Calculated properties

According to harmonic transition-state theory on rev-vdW-DF2, the cleavage of adsorbed N$_2$H$_4$ into 2 surface-bound NH$_2$ fragments on the (111) surface of iridium already carrying 3.1 acetylacetonate groups per square nanometer (1.61 nm² cell, acac: acetylacetonate) (remark: this method missed its lab check on clean surfaces' barriers; the layer rearranges into a lower form than its reference; the layer has a lower arrangement that the search missed; the search may have missed a lower arrangement of the layer) has a log10 of the reverse rate coefficient in s⁻¹ per surface site at 300 °C, for unit coverages of the reacting species of 9.8.
At the ωB97X-D3(BJ) level, the pre-reaction complex of the gas-phase oxidative addition Mo(C$_6$H$_6$)(CO)$_2$ + Si$_2$H$_6$ → Mo(C$_6$H$_6$)(SiH$_3$)$_2$(CO)$_2$ (2S+1 = 1) shows an entropy minus the summed entropies of the isolated reactants, all at 1 bar and 298 K of -165.1 J/(mol K), a Mo–H bond length (additional bond between the reactants) of 1.72 angstrom, a Mayer bond order for the additional inter-reactant Mo-H bond of 0.59 and a Hirshfeld charge of the first reactant fragment of 0.25 e.
According to DD-PBE0 on HSE06 geometries, Sn on Ga's site next to a vacancy of Ga in wurtzite GaN (P63mc) (charge 0, spin 1, about Cs symmetry, nucleus: N with 2 Ga at 1.88 Å and 1 Sn at 1.98 Å, 3.39 Å from the atom with the most spin) has an isotropic ¹⁴N hfcc of 2.79 MHz, a nitrogen-14 anisotropic hyperfine parameter (A∥ − a)/2 of 0.95 MHz, a quadrupolar coupling constant C$_Q$ for nitrogen-14 of -2.42 MHz and a Voronoi atomic spin population ρ of 0.039 electrons.
At the HSE06 on r2SCAN geometries level, an O atom (bonded to 3 Ga; 3.53 Å from the defect) (the higher in coupling of 2 such) at interstitial H (charge -1; as a hydroxyl; nearest metals Ga at 2.4 Å, Ga at 2.4 Å, Ga at 2.5 Å, Ga at 3.0 Å and Ga at 3.2 Å) in amorphous Ga$_2$O$_3$ (remark: such values missed their lab check; a learned potential made the glass; metals trap two of the electrons) shows a ¹⁷O quadrupolar coupling constant C_Q of 5.70 MHz.
According to r²SCAN, Ni at a Ru site of the [1$\bar{1}$0] Σ9 (221) symmetric tilt grain boundary in RuAl with the CsCl structure (Ru-site substitution at the site of greatest compression, GB area per solute 0.80 nm²) (remark: not checked against measurements) has an impurity segregation energy with respect to a substitutional lattice site in bulk RuAl (negative if bound) of 0.01 eV.
At the r²SCAN level, Sc on In's site in wurtzite InN (P63mc) shows a Q$_{Bader}$(Sc), q = 0 of 1.92 e.
At the r2SCAN on r2SCAN+rVV10 geometries level, intact adsorbed Si2Cl6 on Si(100)-(2×1), with one NH2 and one H on each dimer, and every NH2 on the same side of the row (coverage 0.85 per nm²) shows a ΔE$_{vac}$ relative to the adsorbate-free surface of 1.34 eV.
According to r2SCAN+rVV10, the reaction O-H* + O-SiH2Me* → (O)2SiHMe* + H2 (later ligand exchange; following O-H* + SiH3Me → O-SiH2Me* + H2; the grafted Si is bonded to one O of the surface) on amorphous SiO2 with 4.1 OH per nm² (1.45 nm² cell) (remark: not checked against measurements; one patch of a glass that a learned potential made) has an E$_{rxn}$ to fully separated products of -0.73 eV, a reaction energy to the adsorbed products, before desorption of -0.78 eV and a desorption energy of the gas-phase product of 0.06 eV.